Calculated properties

r²SCAN+rVV10 run on Cs2Rb2ZnBi2 [R-3m, No. 166] finished: Rb quadrupolar coupling magnitude = 15.4 MHz, Rb NQR frequency ν_NQR (highest line) = 7.71 MHz, main component V_zz of the EFG tensor at Zn = -13.4 ×10²¹ V/m², electric field gradient asymmetry η at the zinc nucleus = 0.00, Zn quadrupolar coupling magnitude = 39.4 MHz, Zn NQR frequency ν_NQR (highest line) = 11.8 MHz